low-density amorphous structure of InGaZnO₄ at 4.75 grams per cubic centimetre, O atom (bonded to 1 In and 2 Ga; 2.74 Å from the defect) at an O vacancy holding two H (charge 0; as two H on metals; the missing O was bonded to 1 Ga and 2 Zn; nearest metals Ga at 1.8 Å, Zn at 2.0 Å, Zn at 2.8 Å, In at 2.9 Å and Ga at 3.7 Å) by r2SCAN meta-GGA (remark: not checked against measurements; a learned potential made the glass; with the core hole its sign may differ) → O 1s XPS binding energy shift (initial-state approximation) referenced to the mean of all O sites in the defect-free film -0.03 eV, defect-induced initial-state shift in the O 1s binding energy of the same atom -0.17 eV
amorphous In-Ga-Zn oxide (In:Ga:Zn = 2:1:2), O atom (bonded to 2 Ga and 1 Zn; 2.58 Å from the defect) at interstitial H (charge -1; as H on metal; nearest metals Ga at 1.6 Å, Ga at 2.1 Å, Zn at 2.9 Å, Ga at 3.2 Å and Ga at 3.2 Å) by r2SCAN meta-GGA (remark: not checked against measurements; a learned potential made the glass; usually not the lowest form at this charge; without the cell's charged background, about 0.2 eV higher per unit of positive charge; with the core hole its sign may differ) → O 1s XPS binding energy shift (initial-state approximation) referenced to the mean of all O sites in the defect-free film -0.38 eV, defect-induced initial-state shift in the O 1s binding energy of the same atom -0.03 eV